Simulation summary

Formula	Symmetry	System	Functional	Electron affinity χ [eV]
BaCrO₄ (barium chromate(VI))	Cmcm, #63	(001) surface, 7.9 Å thick layer	r²SCAN	4.3